Computed values

## gamma2′-AuCd, (001) face
PBE results
work function φ: 4.41 eV

## CaSc3Ge4 in Pm
the learned potential PET-MAD, at its own relaxed structure and not DFT's results
volume after relaxation with a machine learning potential: 20.27 Å3/atom
MLFF-predicted E_form after MLFF relaxation: -0.809 eV per atom
ML-potential decomposition energy (negative if stable, all structures relaxed with the same potential): 58 meV/atom